Computed values

the initial complex formed between TaF₄I and HI in the gas phase before protolytic cleavage to TaF₃I₂ and HF (spin singlet) was studied in ωB97X-D3(BJ), where its Ta–F separation for the bond that undergoes scission in the reaction equals 1.88 Å, its Mayer bond order for the tantalum–fluorine bond that undergoes cleavage in the reaction equals 1.03, its H–I separation for the bond that undergoes scission in the reaction equals 1.61 Å, its Mayer bond order for the hydrogen–iodine bond that undergoes cleavage in the reaction equals 0.97, its Ta–I separation for the bond created by the reaction equals 3.08 Å and its Ta–I Mayer BO (bond made in the reaction) equals 0.26.